{"compound": "gaseous GeHI3", "system": "name: triiodogermane", "method": "binary-encounter-Bethe (BEB) theory on Hartree-Fock orbitals with an ωB97M-V threshold", "remark": "not checked against measurements", "maximum total electron ionization cross section σ_max [Å²]": 18.8, "E(σ_max) for electron-impact ionization [eV]": 54}
{"compound": "vanadium tetraphosphide", "space_group": "#15", "method": "rev-vdW-DF2", "remark": "not checked against measurements", "enthalpy of formation at 298 K from solid V and black phosphorus (harmonic approximation) [eV atom⁻¹]": -0.384}
{"compound": "tetragonal (P42/nmc) Hf0.5Zr0.5O2", "system": "clamped to the polar phase's (001) plane at 0% biaxial strain, in its own lowest orientation, one quasi-random Hf16Zr16O64 cell", "method": "r2SCAN+rVV10", "density [g/cm^3]": 8.273, "effective polar phonon frequency [1/cm]": 169}
{"compound": "polar orthorhombic (space group No. 29) Hf₀.₅Zr₀.₅O₂ co-substituted with La (12.5% of cation sites) and Si (6.25% of cation sites) plus compensating O-site vacancies (3.12% of O sites)", "system": "0 GPa, Hf₁₃Zr₁₃La₄Si₂O₆₂ quasirandom supercell, single configuration", "method": "r2SCAN+rVV10", "effective coordination of Si atoms": 4.3, "mean interatomic distance from Si to its bonded neighbors [Å]": 1.690, "effective coordination of O atoms": 2.9, "mean interatomic distance from O to its bonded neighbors [Å]": 2.078}